DFT results

Task: estimate the ωB97X-D3(BJ) result for gaseous Li(OAc) (name: (acetato)lithium).
Answer: Hirshfeld charge on the Li atom 0.59 e and Hirshfeld charge on the acetato ligand -0.59 e

Q: What does ωB97X-D3(BJ) give for gaseous LiF⁺ (doublet, cation of: lithium fluoride)?
A: The Hirshfeld charge on the Li atom is 0.85 e, the Hirshfeld charge on the F atom is 0.14 e, the Hirshfeld spin population on the Li atom is 0.01 and the Hirshfeld spin population on the F atom is 0.99.